## diamond cubic Si in Fd-3m, Pb on Si's site, neutral
r2SCAN + T-matrix and Boltzmann transport results
remark: this method missed its lab check; rough, as it's largely extrapolated to long waves
lattice thermal conductivity at 300 K (1e21 defects/cm³): 16.3 W/(m K)

## freestanding (110)-oriented monoclinic Hf₀.₅Zr₀.₅O₂ (P21/c) thin film with a thickness of 8 cation layers, alternately stacked Hf and Zr planes, 2 F replacing one O at a coverage of 1 substitution(s) per 38 Å² cell on each face
r2SCAN+rVV10 results
remark: not checked against measurements; the k-mesh can miss a band edge
electron affinity (from the bulk band edge, face with the higher vacuum level): 4.09 eV
electron affinity (from the bulk band edge, face with the lower vacuum level): 4.04 eV

## electron-induced dipolar dissociation of gaseous CH₂SiH₃ into H⁻ and SiH₂CH₂⁺, parent molecule: silylmethyl radical
PBE0-D3(BJ)//ωB97X-D3(BJ) results
remark: not checked against measurements
thermochemical threshold energy at 0 K: 10.42 eV

## cleavage of the CF₂C(O)OH–F bond in gas-phase CF₃COOH, parent molecule: trifluoroacetic acid
CCSD(T)//ωB97X-D3(BJ) results
remark: not checked against measurements
bond dissociation energy at 0 K: 5.11 eV

## gas-phase reaction BiCl2(NHMe) → BiCl2 + NHMe
ωB97M(2)//PBE0-D3(BJ) results
remark: not checked against measurements
bond dissociation enthalpy at 298 K: 216.4 kJ/mol

## gas-phase reaction Ta(NMe2)5 + H2S → Ta(NMe2)4(SH) + HNMe2
ωB97M-V//PBE0-D3(BJ) results
remark: not checked against measurements
reaction enthalpy at 298 K: -39.1 kJ/mol
Gibbs energy of reaction at 298 K and 1 bar: -49 kJ/mol
Gibbs energy of reaction at 500 K and 1 bar: -55 kJ/mol
Gibbs energy of reaction at 700 K and 1 bar: -60 kJ/mol

## gas-phase dissociative ionization e⁻ + PH2(SMe) → PH2⁺ + SMe + 2 e⁻
r2SCAN-D4//ωB97X-D3(BJ) results
remark: not checked against measurements
thermochemical threshold energy at 0 K: 12.74 eV

## hydroxylated m-ZrO₂(1̄11) with 4.5 bridging OH/nm², reaction [C4H8O]H* + Hf(NMe2)4 → [C4H8O]Hf(NMe2)3* + HNMe2 (Hf(NMe2)4 = tetrakis(dimethylamido)hafnium) at a full inhibitor layer of butanal (bound by butanal + H* → C4H9O*; 3.0 per nm²), A = 1.33 nm² per cell
HSE06-D3(BJ)//r2SCAN+rVV10 results
remark: not checked against measurements; the top may be a constrained point on the way into the layer
transition-state energy (relative to the separated reactants): -0.06 eV

## the aqueous cleavage of the Si-O bond of SiF3-OGe(OH)3 (a cluster model of SiGe's oxide) by HF with H3O⁺, 3 further explicit waters, etchant at 1 mol/L, its parts already together, associative path
LC-ωPBE-D3(BJ)/SMD//B3LYP-D4 results
remark: this method missed its lab check
Gibbs energy barrier at 25 °C (largest rise from the reactants or any minimum reached first): 42.4 kJ/mol
log10 of the Eyring rate per bond in s⁻¹ (25 °C, 1 mol/L of preassociated etchant): 5.4

## amorphous TiO2 with 4.1 OH per nm², reaction [C6H6N]* + TiCl4 → Cl* + [C6H6N]TiCl3 at a full inhibitor layer of aniline (bound by aniline + OH* → C6H6N* + H2O; 2.7 per nm²), less one molecule per cell,, 1.46 nm² cell, gas at 10 Pa
transition-state theory on r2SCAN+rVV10 results
remark: not checked against measurements; from a constrained structure, not a true saddle; in the adsorbed product the ligand only bridges to the surface; one patch of a glass that a learned potential made; the products lie above the transition state; with estimated vibrations
log10 of the net rate per site in s⁻¹, ignoring competing reactions (150 °C): -5.2
log10 of the net rate per site in s⁻¹, ignoring competing reactions (250 °C): -0.7
log10 of the net rate per site in s⁻¹, ignoring competing reactions (350 °C): 2.3

## SiO2 on the polar faces of 4H-SiC, Si atom (bonded to 4 O at 1.56 to 1.76 Å; 0.0 Å from the defect's centre; 4.3 Å into the amorphous SiO2 from the interface at the Si face (0001) of 4H-SiC) at a Si dangling bond (backed by three O) (charge +1; 4.3 Å into the amorphous SiO2 from the interface at the Si face (0001) of 4H-SiC) in a stack
r2SCAN ΔSCF on HSE06 geometries results
remark: atoms' shifts narrowly missed their lab check; one small model of the interface; the frozen core made Si's shifts 12% too large in test molecules; includes this model's interface dipole
core-level Si 2p binding-energy shift (relative to the mean line inside the 4H-SiC without the defect): 4.21 eV

## gas-phase DEA channel Al(SiCl₃)Cl₂ + e⁻ → AlCl₂ + SiCl₃⁻
r2SCAN-D4//ωB97X-D3(BJ) results
remark: not checked against measurements
thermochemical threshold energy at 0 K: 0.04 eV